Simulation summary

Calculations on W migration by the interstitial mechanism in Ti3SiC2 in P63/mmc with HSE06 on r²SCAN geometries (remark: not checked against measurements; a hybrid on so coarse a k-mesh is unreliable in a metal) yield a migration barrier (within the (001) plane) of 0.56 eV.

Calculations on P on O's site in InGaZnO4 in P2/m (Ga and Zn ordered in rows, charge +1, on the O site with 2 Ga at 1.90 Å and 2 Zn at 1.99 to 2.34 Å, atom: O with 1 P at 1.71 Å and 1 In at 2.13 Å, 1.7 Å from the defect) with HSE06 ΔSCF on r²SCAN geometries (remark: such values missed their lab check) yield a core-level O 1s binding-energy shift (relative to the same site in the perfect crystal) of 1.30 eV and a core-level O 1s binding-energy shift (relative to the mean over O's sites in the perfect crystal) of 1.06 eV.

Calculations on the gas-phase reaction Zr(tBu)4 → ZrH(tBu)3 + Me2C=CH2 with ωB97M(2)//PBE0-D3(BJ) (remark: not checked against measurements) yield an activation enthalpy at 298 K (one step) of 139.0 kJ/mol.

With HSE06-D3(BJ)//r²SCAN+rVV10, we obtain for the reaction [C4H12NSi]* + Mo(PhEt)2 → [C4H12NSi]Mo(PhEt)* + PhEt (Mo(PhEt)2 = bis(ethylbenzene)molybdenum) at a full inhibitor layer of bis(dimethylamino)dimethylsilane (bound by SiMe2(NMe2)2 + H* → SiC4H12N* + C2H7N; 2.1 per nm²) on amorphous SiO₂ with 4.1 OH per 100 Å² of surface (1.45 nm² cell) (remark: not checked against measurements; one patch of a glass that a learned potential made; the slab has a lower form) a reaction energy (from the separated reactants to the separated products) of 1.75 eV.